Calculated properties

Calculations on the reaction MoCl5 → MoCl5* (between the inhibitors) at a full inhibitor layer of acetic acid (bound by AcOH + OH* → C2H3O2* + H2O; 5.7 per nm²), less one molecule per cell, on wurtzite CoO(0001) with 5.7 bridging OH per nm² (a model of cobalt's native oxide) (1.40 nm² cell) with optB88-vdW//r2SCAN+rVV10 (remark: not checked against measurements; its electronic state is in doubt; the top may be a constrained point on the way into the layer; this method nearly closes the oxide's gap) yield a ΔETS (vs. separated reactants) of -1.08 eV and a barrier height measured from the adsorbed state of 0.43 eV. Calculations on the reaction B-N + H2O → B-OH + H-N of one molecule with one B-N bond in a-SiBCN (8 at.% H, Si28B24N54C8H10 supercell) (one 1.46 Å B–N linkage selected for low TS energy, attack at the B center bearing 2 N and 1 C, leaving N shared by 1 B and 2 Si at 109° and 114° to the linkage) with r2SCAN+rVV10 (remark: barely checked against measurements; the glass is a bond-switching model; this glass's gap and easiest reactions may be those of defects; probably about 0.2 eV too low, to judge by coupled cluster on molecules; the attacked bond doesn't fully break) yield a ΔE‡ (relative to the separated gas molecule and glass) of 0.08 eV and a ΔE‡ relative to the molecule's lowest minimum beside the bond of 0.86 eV. With r2SCAN+rVV10, we obtain for the reaction HfCp(NMe2)3 → C11H22HfN3* + H* (by C-H scission; HfCp(NMe2)3 = (cyclopentadienyl)tris(dimethylamido)hafnium) at a full inhibitor layer of methanesulfonic acid (bound by MeSO3H → CH3SO3* + ½ H2; 5.7 per nm²), less one molecule per cell, on Ru (0001), bare (1.57 nm² of surface per supercell) (remark: not checked against measurements; the inhibitors move aside, over an unknown barrier) a ΔETS (vs. separated reactants) of 0.57 eV, a barrier height measured from the adsorbed state of 1.28 eV and a ΔETS, inhibited minus uninhibited surface, each at its best site of 3.62 eV. With r2SCAN+rVV10, we obtain for the reaction [C5H9O2]* + HfCl4 → Cl* + [C5H9O2]HfCl3 at a full inhibitor layer of pivalic acid (bound by tBuCOOH + OH* → C5H9O2* + H2O; 2.8 per nm²) on amorphous SiO2 with 4.1 OH per nm² (1.45 nm² cell) (remark: not checked against measurements; a higher saddle may lie on the way; one patch of a glass that a learned potential made; the slab has a lower form) a ΔETS (vs. separated reactants) of 0.12 eV and a barrier height measured from the adsorbed state of 1.23 eV. Calculations on the reaction O-H* + Hf(NMe2)4 → O-Hf(NMe2)3* + HNMe2 (Hf(NMe2)4 = tetrakis(dimethylamido)hafnium) at a full inhibitor layer of trimethoxy(propyl)silane (bound by Si(nPr)(OMe)3 + H* → SiC5H13O2* + CH4O; 2.5 per nm²) on amorphous HfO2 surface with an OH density of 6.7 nm⁻² (1.19 nm² of surface per supercell) with HSE06-D3(BJ)//r2SCAN+rVV10 (remark: not checked against measurements; an unconfirmed saddle; one patch of a glass that a learned potential made) yield a ΔETS (vs. separated reactants) of 2.03 eV, a barrier height measured from the adsorbed state of 2.73 eV and a ΔETS, inhibited minus uninhibited surface, each at its best site of 4.09 eV. Calculations on the reaction Hf(OtBu)4 → C16H35HfO4* + H* (by C-H scission; Hf(OtBu)4 = tetrakis(tert-butoxo)hafnium) at a full inhibitor layer of ethanol (bound by EtOH → C2H5O* + ½ H2; 6.7 per nm²), less one molecule per cell, on W (110), bare (1.48 nm² of surface per supercell) with r2SCAN+rVV10 (remark: not checked against measurements; an unconfirmed saddle; the inhibitors move aside, over an unknown barrier; the reference layer relaxed to a lower form) yield a ΔETS (vs. separated reactants) of 1.13 eV, a barrier height measured from the adsorbed state of 2.07 eV and a ΔETS, inhibited minus uninhibited surface, each at its best site of 4.04 eV. Calculations on the reaction Si-O + H2O → Si-OH + H-O of one molecule with one Si-O bond in a-SiO_x with x = 1.5 (simulation cell: Si44O66) (for one representative 1.63 Å Si–O bond, attacked Si coordinated by 4 O, leaving O by 2 Si, Si–O–Si angle 156°) with rev-vdW-DF2 on r2SCAN+rVV10 geometries (remark: barely checked against measurements; the glass is a bond-switching model; probably about 0.2 eV too low, to judge by coupled cluster on molecules) yield a ΔE‡ (relative to the separated gas molecule and glass) of 1.28 eV and a ΔE‡ relative to the molecule's lowest minimum beside the bond of 1.64 eV. With optB88-vdW//r2SCAN+rVV10, we obtain for the reaction [C4H4N]* + Hf(NMe2)4 → NMe2* + [C4H4N]Hf(NMe2)3* (Hf(NMe2)4 = tetrakis(dimethylamido)hafnium) at a full inhibitor layer of pyrrole (bound by pyrrole → C4H4N* + ½ H2; 4.0 per nm²), less one molecule per cell, on Cu (111), bare (1.48 nm² of surface per supercell) (remark: not checked against measurements) a ΔETS (vs. separated reactants) of -1.01 eV, a barrier height measured from the adsorbed state of 0.35 eV and a final-state energy with products adsorbed, relative to reactants at infinite separation of -1.53 eV. With RPBE//r2SCAN+rVV10, we obtain for the reaction HfCp2Me2 → Hf(C5H5)2Me* + Me* (with further changes of bonds; HfCp2Me2 = bis(cyclopentadienyl)dimethylhafnium) on bare TiSi2(001) in the C54 phase (1.57 nm² of surface per supercell) (remark: r2SCAN+rVV10 missed its lab check on barriers; a lower path may exist; the slab has a lower form) a ΔETS (vs. separated reactants) of 1.09 eV. With ωB97M-V//r2SCAN+rVV10, we obtain for the reaction O-[C3H9Si]* + Mo(NtBu)2(NMe2)2 → O-Mo(NtBu)2(NMe2)* + [C3H9Si]NMe2 (Mo(NtBu)2(NMe2)2 = bis(tert-butylimido)bis(dimethylamido)molybdenum) at a full inhibitor layer of (dimethylamino)trimethylsilane (bound by SiMe3(NMe2) + H* → SiC3H9* + C2H7N; 2.7 per nm²) on amorphous Al2O3 with 7.2 OH per nm² (1.11 nm² cell) (remark: not checked against measurements; one patch of a glass that a learned potential made; the slab has a lower form) a ΔETS (vs. separated reactants) of 1.06 eV, a final-state energy with products adsorbed, relative to reactants at infinite separation of 0.09 eV and an E(separated products) − E(separated reactants) of 0.71 eV. Calculations on the reaction MoO2Cl2 → MoO2Cl2* (between the inhibitors) at a full inhibitor layer of 1-hexyne (bound by BuCCH → C6H9* + ½ H2; 5.9 per nm²), less one molecule per cell, on Mo (110), bare (1.54 nm² of surface per supercell) with rev-vdW-DF2//r2SCAN+rVV10 (remark: not checked against measurements; the top may be a constrained point on the way into the layer) yield a ΔETS (vs. separated reactants) of 0.09 eV and a barrier height measured from the adsorbed state of 0.59 eV. Calculations on the reaction [C2H6N]* + Ru(PhEt)(Et-chd) → [C2H6N]Ru(PhEt)* + Et-chd (Ru(PhEt)(Et-chd) = (1-ethyl-1,4-cyclohexadiene)(ethylbenzene)ruthenium) at a full inhibitor layer of bis(dimethylamino)dimethylsilane (bound by SiMe2(NMe2)2 → SiC4H12N* + C2H6N*; 1.1 per nm²), less one molecule per cell, on clean (100) surface of TiN (1.78 nm² of surface per supercell) with rev-vdW-DF2//r2SCAN+rVV10 (remark: not checked against measurements; from a constrained structure, not a true saddle; its electronic state is in doubt) yield a ΔETS (vs. separated reactants) of 2.69 eV and a barrier height measured from the adsorbed state of 3.67 eV. Calculations on the reaction Si-O + H2O → Si-OH + H-O of one molecule with one Si-O bond in amorphous Si2N2O (at one 1.64 Å bond picked as typical, with the attacked Si bonded to 1 O and 3 N, and the leaving O to 2 Si at an angle of 114° to the bond) with r2SCAN on r2SCAN+rVV10 geometries (remark: barely checked against measurements; a learned potential made the glass; probably about 0.2 eV too low, to judge by coupled cluster on molecules; the attacked bond doesn't fully break) yield a ΔE‡ (relative to the separated gas molecule and glass) of 2.27 eV. With r2SCAN+rVV10, we obtain for the reaction N-H* + HfCp(NMe2)3 → N-Hf(C5H5)(NMe2)2* + HNMe2 (HfCp(NMe2)3 = (cyclopentadienyl)tris(dimethylamido)hafnium) at a full inhibitor layer of butyltrihydroxysilane (bound by Si(nBu)(OH)3 + NH2* → SiC4H11O3* + NH3; 3.4 per nm²) on amorphous Si3N4 with 4.3 NH2 and 4.3 NH per 100 Å² of surface (1.16 nm² of surface per supercell) (remark: not checked against measurements; from a constrained structure, not a true saddle; its edge-sharing tetrahedra may be unusually reactive; one patch of a glass that a learned potential made; the slab has a lower form) a ΔETS (vs. separated reactants) of 6.18 eV, a barrier height measured from the adsorbed state of 6.91 eV and a ΔETS, inhibited minus uninhibited surface, each at its best site of 6.66 eV. Calculations on the reaction O-H* + Ru(EtCp)2 → O-Ru(EtCp)* + EtCpH (Ru(EtCp)2 = bis(ethylcyclopentadienyl)ruthenium) at a full inhibitor layer of acetylacetone (enol) (bound by Hacac + OH* → C5H7O2* + H2O; 2.0 per nm²) on amorphous TiO2 surface with an OH density of 4.1 nm⁻² (1.46 nm² of surface per supercell) with rev-vdW-DF2//r2SCAN+rVV10 (remark: not checked against measurements; from a constrained structure, not a true saddle; one patch of a glass that a learned potential made) yield a ΔETS (vs. separated reactants) of 1.96 eV, a barrier height measured from the adsorbed state of 2.92 eV and a ΔETS, inhibited minus uninhibited surface, each at its best site of 1.51 eV. Calculations on the reaction Si-CH3 + H2 → Si-H + CH4 of one molecule with one Si-CH3 bond in a-SiCN:H (39 at.% H, Si36N22C28H54) (one representative site: d(Si–C) = 1.88 Å, attacked Si neighbors 4 C, leaving C neighbors 3 H + 1 Si, ∠Si–C–X = 107°, 113°, 115° from this bond) with rev-vdW-DF2 on r2SCAN+rVV10 geometries (remark: barely checked against measurements; the glass is a bond-switching model; other bonds change too; probably about 0.2 eV too low, to judge by coupled cluster on molecules) yield a ΔE‡ (relative to the separated gas molecule and glass) of 2.89 eV and a ΔE‡ relative to the molecule's lowest minimum beside the bond of 3.03 eV. Calculations on the reaction Si-O + HF → Si-F + H-O of one molecule with one Si-O bond in porous OSG (SiCOH) network of composition Si27C18O45H54 with three Si atoms for every two methyl groups (single typical site: bond length 1.62 Å, Si under attack with 3 O and 1 C neighbors, departing O with 2 Si neighbors and a bond angle of 139°) with r2SCAN on r2SCAN+rVV10 geometries (remark: barely checked against measurements; the glass is a bond-switching model; probably about 0.2 eV too low, to judge by coupled cluster on molecules; the highest of 2 saddles) yield a ΔE‡ (relative to the separated gas molecule and glass) of 1.03 eV and a ΔE‡ relative to the molecule's lowest minimum beside the bond of 1.44 eV. Calculations on the reaction Si2H6(g) → Si2H5* + H* (dissociative adsorption) at two neighbouring rebonded atoms at a step's foot (bare Si and bare Si) on clean stepped Si(001)-2×1 with rebonded SB steps (slab model with a 4.73 nm² lateral cell) with RPBE//r2SCAN+rVV10 (remark: r2SCAN+rVV10 missed its lab check on barriers; the steps were kept buckled, though a level form with spins is lower in some methods) yield a relative energy of the transition state (zero = separated reactants) of 0.23 eV. With rev-vdW-DF2 on r2SCAN+rVV10 geometries, we obtain for the reaction Si-N + H2S → Si-SH + H-N of one molecule with one Si-N bond in Si44N62H26 supercell representing amorphous SiN:H with 20 at% H (one site selected as typical, initial bond length 1.77 Å, attacked Si linked to 1 H and 3 N, leaving-group N to 3 Si at 106° and 126° to the bond being broken) (remark: barely checked against measurements; the glass is a bond-switching model; other bonds change too; probably about 0.2 eV too low, to judge by coupled cluster on molecules; the highest of 2 saddles; a higher saddle may lie on the way) a ΔE‡ (relative to the separated gas molecule and glass) of 2.21 eV and a ΔE‡ relative to the molecule's lowest minimum beside the bond of 0.94 eV.